| crystal | space group | case | method | result |
|---|---|---|---|---|
| trigonal MnVAsP | P3m1 | at 1.5 GPa | DFT (PBEsol) | average DOS within approximately ±0.2 eV of the Fermi level 0.698 states/eV per atom; avg. Fermi velocity vF 2.281 10⁵ m/s; spin polarization near the Fermi level 1.17 %; largest atomic spin magnetic moment 1.778 μB |
| B27-titanium monoboride | - | -0.8% biaxial strain in the (001) plane | optB88-vdW | average DOS within approximately ±0.2 eV of the Fermi level 0.498 states/eV per atom |
| hexagonal Ti₂NBr | P-6m2 | - | DFT (PBEsol) | average DOS within approximately ±0.2 eV of the Fermi level 0.573 states/eV per atom; avg. Fermi velocity vF 2.975 10⁵ m/s; isotropic shear modulus μ (Hill approximation) 99.00 GPa; Hill-averaged Young's modulus 242.6 GPa; elastic constant C11 307.7 GPa; elastic constant C12 86.07 GPa |
| Sn4C3Ge | P3m1 | -3.6% biaxial strain in the (11-20) plane | rev-vdW-DF2 | average DOS within approximately ±0.2 eV of the Fermi level 0.168 states/eV per atom; total energy per atom referenced to zero strain 25.38 meV/atom; mean in-plane stress (negative in compression) -5.957 GPa |